- Ba2RhH5 (Pmn21): r²SCAN mass density 4.87 g/cm3, formation energy with respect to competing phases 3 meV/atom, cohesive energy E_c 3.28 eV/atom
- VBi2AgO6 (P21): r²SCAN mass density 7.47 g/cm3, formation energy with respect to competing phases 7 meV/atom, cohesive energy E_c 4.53 eV/atom
- ordered Cs0.5Rb0.5AlF4 (P4/mmm): r²SCAN mass density 4.00 g/cm3, formation energy with respect to competing phases 44 meV/atom, cohesive energy E_c 4.91 eV/atom
- Mn2F5 (C2/m): r2SCAN+U mass density 3.64 g/cm3, formation energy with respect to competing phases 41 meV/atom [measured: Mn2F5 (phase not stated): density 3.86 g/cm³ (powder, directly measured, not X-ray)]
- TlFe3(SO4)2(OH)6 (R-3m): r²SCAN mass density 4.03 g/cm3, formation energy with respect to competing phases -6 meV/atom, cohesive energy E_c 4.30 eV/atom
- Si3B18As8Se (P321): r2SCAN+rVV10 mass density 3.82 g/cm3, formation energy with respect to competing phases 67 meV/atom, cohesive energy E_c 5.30 eV/atom
- RhLaTe (F-43m): r2SCAN+rVV10 mass density 8.12 g/cm3, formation energy with respect to competing phases 28 meV/atom, cohesive energy E_c 5.45 eV/atom
- VCuB (Pnma), no spin: r²SCAN mass density 7.07 g/cm3, cohesive energy E_c 5.17 eV/atom, N(E_F) 0.62 per eV per atom
- LiBOF2 (Pna21): PBE mass density 2.14 g/cm3, cohesive energy E_c 5.40 eV/atom
- U3BaTe5 (Cmcm): PBE mass density 8.07 g/cm3, formation energy with respect to competing phases 50 meV/atom, cohesive energy E_c 4.47 eV/atom, N(E_F) 1.06 per eV per atom
- RuPrSi2 (P21/m): PBE mass density 6.56 g/cm3, formation energy with respect to competing phases -22 meV/atom, N(E_F) 0.43 per eV per atom
- hexagonal Pd2Ge (P-62m): PBE mass density 10.26 g/cm3, formation energy with respect to competing phases -71 meV/atom, cohesive energy E_c 4.25 eV/atom, N(E_F) 0.23 per eV per atom [measured: density 10.69 g/cm³ (Fe2P type, X-ray density)]
- Cd3Tl2Se4 (Pnma): r2SCAN+rVV10 mass density 6.93 g/cm3, cohesive energy E_c 2.76 eV/atom
- PbCl2 (P-62m): r2SCAN+rVV10 mass density 6.15 g/cm3, formation energy with respect to competing phases 19 meV/atom, cohesive energy E_c 3.35 eV/atom [measured: PbCl2 (Pnma): cohesive energy 2.74 eV per atom (heats of formation); PbCl2 (cotunnite, Pnma): density 5.8 g/cm³]
- LaTlO3 (R-3): r²SCAN mass density 8.14 g/cm3, cohesive energy E_c 5.07 eV/atom
- Rb2SbBrCl4 (Cm): r2SCAN+rVV10 mass density 3.37 g/cm3, formation energy with respect to competing phases 35 meV/atom, cohesive energy E_c 3.02 eV/atom